Simulation summary

* RhCdIn [Imma]: WC (remark: doubtful: it includes the strain energy of another functional's geometry) mixing energy relative to RhIn2 and RhCd2 in the I4/mcm structure -48.73 meV per atom